Simulation summary

According to HSE03, YPd2Mg3 (P6/mmm) (remark: without LO-TO splitting) has a highest-frequency Γ mode without LO–TO splitting of 416 cm-1.
According to MACE-MPA-0+D3(BJ) (machine-learned potential), RbLiTeBr4Cl2 (C2) (remark: without LO-TO splitting) has a highest-frequency Γ mode without LO–TO splitting of 276 cm-1.
At the r2SCAN level, Ir8Li3ZnGe4 (I4/mmm) (remark: without LO-TO splitting) shows a highest-frequency Γ mode without LO–TO splitting of 475 cm-1.
According to LDA, Tl3PoF (Pm-3m) (remark: without LO-TO splitting) has a highest-frequency Γ mode without LO–TO splitting of 174 cm-1.
At the rev-vdW-DF2 level, InAsS (C2/m) (remark: without LO-TO splitting) shows a highest-frequency Γ mode without LO–TO splitting of 286 cm-1.
At the PBEsol level, ordered Mg0.5Cd0.5Se (P3m1) (on the lattice of MgZnSe2) (remark: without LO-TO splitting) shows a highest-frequency Γ mode without LO–TO splitting of 328 cm-1.
According to PBEsol, MnCoZn2 (I4/mmm) (remark: without LO-TO splitting) has a highest-frequency Γ mode without LO–TO splitting of 275 cm-1.
According to PET-OMat-S (machine-learned potential), CaScPb6 (P4/mmm) (remark: without LO-TO splitting) has a highest-frequency Γ mode without LO–TO splitting of 137 cm-1.